Computed values

The etch step SF6(g) → 3 F (each on 1 Ir) + SF3 (on 1 O) (SF6 breaking its S-F bond) on clean IrO2(110) surface (lateral cell area of 1.20 nm²) was studied in transition-state theory on r²SCAN+rVV10 (remark: not checked against measurements; a structure isn't fully relaxed), where its log10 of the rate constant of crossing the barrier in s⁻¹ (from the adsorbed state, 25 °C) equals 11.3.

substitutional N on an O site near the amorphous HfO2/amorphous InGaZn4O7 interface (d = 0.8 Å from interface 2 into a-InGaZn4O7, first shell 1 Hf / 1 In / 2 Zn) was studied in HSE06 (remark: one site in one model; a metastable level; the glass itself may hold the carrier; includes a wider rearrangement of the stack; not converged with the cell's size; this method missed its lab check), where its transition level above valence band of amorphous InGaZn4O7 (+3/+2) equals 2.08 eV, its transition level below conduction band of amorphous InGaZn4O7 (+3/+2) equals 0.39 eV, its transition level above valence band of amorphous HfO2 (+3/+2) equals 2.10 eV, its transition level below conduction band of amorphous HfO2 (+3/+2) equals 3.45 eV, its transition level above valence band of amorphous InGaZn4O7 (+2/+1) equals 2.33 eV and its transition level below conduction band of amorphous InGaZn4O7 (+2/+1) equals 0.14 eV.

a single Pt adatom at a B step (with a triangular microfacet) of Ti(0001) was studied in GGA-PBEsol (remark: the same calculation in r2SCAN+rVV10 missed its lab check on barriers), where its hopping barrier along the step's foot equals 0.046 eV, its barrier for descending the step by a hop, from its upper edge equals 1.504 eV and its barrier for descending the step by exchange, from its upper edge equals 0.276 eV.

A nearest-neighbor Va_O–H_i pair in quartz (SiO2) in P3221 (μ_tot(q = 0) = 1 μB, μ_tot(q = -1) = 0 μB, q = 0 in a metastable atomic configuration) was studied in HSE06 (remark: one charge is never the lowest (negative U)), where its mass-weighted displacement ΔQ between the charge states (0/-1) equals 8.27 amu^½ Å and its largest displacement of an atom between the charge states (0/-1) equals 1.51 Å.